orthorhombic Y2Ni2Zn (space group No. 71), [100]–[010] shear strain: +1.5% | LDA | density of electronic states g(E) within roughly 0.2 eV on either side of the Fermi level: 0.662 states/eV per atom | strain energy: 0.655 meV per atom | shear stress: 0.827 GPa
hexagonal BaCaSbH (space group No. 186) | MACE-MPA-0 (machine-learned potential) | softest optical mode frequency at q = 0 (negative if unstable): 43.49 cm⁻¹
tetragonal Mn13CoIr2 (space group No. 123) | r2SCAN (remark: doubtful: it relaxed to a cell whose proportions differ from the given one's by over 8%) | net magnetic moment μ: 3.38 μ_B/atom
rhombohedral Mg2MoInO6 (space group No. 146) | HSE06 | theoretical band-gap energy: 0.00 eV
cubic Ca3GeO5 (space group No. 215), -1.5% (001) biaxial strain | PBEsol | atomic volume: 14.1 Å3/atom
tetragonal La2PdPtGe2N2 (space group No. 115) | r2SCAN | density of electronic states g(E) within roughly 0.2 eV on either side of the Fermi level: 0.395 states/eV per atom
NiAl (space group R-3m) | HSE03 (remark: doubtful: it includes the strain energy of another functional's geometry) | energy relative to the CsCl-type phase: 276.4 meV per atom
rhombohedral Fe3Ni5 (space group No. 166) | mBEEF | density of electronic states g(E) within roughly 0.2 eV on either side of the Fermi level: 0.802 states/eV per atom | spin polarization P close to the Fermi level: -65.56 % | maximum spin magnetic moment on a single atom: 2.800 Bohr magnetons
Ta3Pd2 (space group I4/mmm), +3% biaxial strain in the (100) plane, other dimensions held | WC | density of electronic states g(E) within roughly 0.2 eV on either side of the Fermi level: 0.740 states/eV per atom
orthorhombic Sr4Li3Sn (space group No. 25) | PBEsol | atomic volume: 36.0 Å3/atom
hexagonal BaLiBi (space group No. 194), [0001]–[1-100] shear strain: +5.4% | PBEsol | reciprocal of the direction-averaged inverse hole effective mass: 0.111 m0 | strain energy: 7.635 meV per atom | shear stress: 1.394 GPa
monoclinic HfVSe4 (space group No. 11), ferromagnetic order | rev-vdW-DF2 | density of electronic states g(E) within roughly 0.4 eV on either side of the Fermi level: 0.475 states/eV per atom | spin polarization P close to the Fermi level: 45.67 % | maximum spin magnetic moment on a single atom: 1.097 Bohr magnetons